Simulation summary

r²SCAN+rVV10 predicts that C<sub>14</sub>H<sub>18</sub>N<sub>4</sub>O<sub>3</sub> [P-1, triclinic] has an effective electron mass at 2° to the a direction of 1.9 m0 and an electron effective mass along a direction 9° from [111] of 16 m0.

r²SCAN+rVV10 gives Sn<sub>4</sub>SiAs<sub>6</sub> [Cc, monoclinic] a formation enthalpy of 0.0 eV/atom.

r²SCAN+rVV10 gives Al(HPO4)(H2PO4)·H2O [P21/c] a DOS effective mass m*<sub>DOS</sub> (holes) of 13 m0, a N<sub>v</sub> at 300 K of 1.2e+21 cm^-3 and an energy spacing of the two uppermost valence bands of 0.00 eV.

DFT (r2SCAN) gives magnesium tantalate (MgTa<sub>2</sub>O<sub>6</sub>) [Pbcn, orthorhombic] an energy spacing of the two uppermost valence bands of 0.00 eV.

DFT (r2SCAN) predicts that V<sub>3</sub>Ir<sub>5</sub> [Cmmm, orthorhombic] has a plasma frequency ω<sub>p</sub> of 3.91 eV, a root-mean-square Fermi velocity of 3.88 ×10⁵ m/s, a product of resistivity and mean free path of 13.7 ×10⁻¹⁶ Ω m², a minimum unscreened plasma frequency of 3.50 eV, a Drude plasma energy (maximum over directions) of 4.60 eV and a resistivity scaling figure of merit ρλ for the best axis of 9.85 ×10⁻¹⁶ Ω m².

DFT (r2SCAN) gives CsTe<sub>2</sub>O<sub>6</sub> [Fd-3m, cubic] a mean net atomic charge of Cs from Bader analysis of 0.91 e, a mean net atomic charge of Te from Bader analysis of 3.22 e and a mean net atomic charge of O from Bader analysis of -1.23 e.

r²SCAN shifted to the HSE06 gap predicts that La<sub>2</sub>O<sub>2</sub>(SeO<sub>3</sub>) [Pc, monoclinic] has a photon energy hν at the 1 per micron onset of direct absorption of 5.24 eV, a computed blueshift of the absorption onset from the bandgap of 0.28 eV, a photon energy hν at the 10 per micron onset of direct absorption of 5.91 eV, a coefficient of direct absorption for 589 nm light of 0.00 per μm and an ideal solar cell efficiency η (thickness L = 0.5 μm, direct absorption) of 0.0 %.

DFT (r2SCAN) predicts that Y<sub>4</sub>PtS<sub>3</sub> [Cmmm, orthorhombic] has a total DOS at the Fermi energy calculated with SOC of 0.51 per eV per atom and a cohesive energy with SOC of 5.79 eV/atom.

r²SCAN + spin-orbit coupling gives Cs<sub>3</sub>GaSe<sub>3</sub> [P2<sub>1</sub>/c, monoclinic] a spin-orbit-induced spin splitting in the valence band of 0.00 meV, a valence-band spin-splitting constant of 0.00 eV Å, a conduction-band spin splitting of 0.00 meV and a SOC-induced spin-splitting parameter α (conduction band) of 0.00 eV Å.

r²SCAN+rVV10 gives Rb<sub>3</sub>MgPa<sub>3</sub>S<sub>8</sub> [R-3m, rhombohedral] an average volume of rubidium atoms by Bader partitioning of 28.0 Å³, an average volume of magnesium atoms by Bader partitioning of 6.1 Å³, an average volume of protactinium atoms by Bader partitioning of 20.5 Å³ and an average volume of sulfur atoms by Bader partitioning of 33.0 Å³.

DFT (r2SCAN) gives Mg<sub>2</sub>Ru<sub>2</sub>Ga [P4/mbm, tetragonal] an ε<sub>2</sub>^inter(0.5 eV) of 34, an ε<sub>2</sub>^inter(0.75 eV) of 24, an ε<sub>2</sub>^inter(1 eV) of 17, an ε<sub>2</sub>^inter(1.25 eV) of 18, an ε<sub>2</sub>^inter(1.5 eV) of 22 and an ε<sub>2</sub>^inter(2 eV) of 19.

r²SCAN+U+rVV10 predicts that Mg<sub>3</sub>CrBr<sub>8</sub> [C2/m, monoclinic] has a convex hull distance ΔE<sub>hull</sub> of 10 meV/atom and a volumetric mass density of 3.99 g cm⁻³.

DFT (r2SCAN) gives Sc<sub>2</sub>Fe<sub>3</sub>Co [P6<sub>3</sub>/mmc, hexagonal] a μ_0M_s of 0.92 T and a spin polarization at the Fermi level of -7 %.

DFT (r2SCAN) predicts that zinc tetracyanonickelate (ZnNi(CN)<sub>4</sub>) [P4<sub>2</sub>/mcm, tetragonal] has a mean net atomic charge of Zn from Bader analysis of 1.39 e, a mean net atomic charge of Ni from Bader analysis of 0.80 e, a mean net atomic charge of C from Bader analysis of 0.92 e and a mean net atomic charge of N from Bader analysis of -1.47 e.

DFT (r2SCAN) predicts that AcAsO<sub>3</sub> [P2<sub>1</sub>/m, monoclinic] has a volume per atom of 15 Å³ per atom.

r²SCAN+rVV10 predicts that HoPo [Fm-3m] has an ε<sub>2</sub>^inter(3 eV) of 4.7 and an ε<sub>2</sub>^inter(5 eV) of 12.